{"compound": "Mg3BN3", "space_group": "No. 123", "system": "neutral B vacancy (VB), 56-atom cell, from the pure elements", "method": "PBEsol", "formation energy [eV]": 5.07}
{"compound": "Ca4ZnAl", "space_group": "P4/mmm", "system": "neutral Al-on-Zn antisite, 24-atom cell", "method": "HSE06", "density of states within about 0.4 eV of the Fermi level [states/eV per atom]": 0.565}
{"compound": "Cd6MgSe6Te", "space_group": "No. 160", "system": "neutral Mg antisite on the Cd site (MgCd) (site 5 of 6), 42-atom cell, from the pure elements", "method": "HSE06", "remark": "doubtful: it includes the strain energy of another functional's geometry", "formation energy [eV]": -1.30}
{"compound": "Au3Ag", "space_group": "Cmmm", "system": "neutral Ag interstitial, 32-atom cell", "method": "r2SCAN+SOC", "density of states within about 0.4 eV of the Fermi level [states/eV per atom]": 0.260}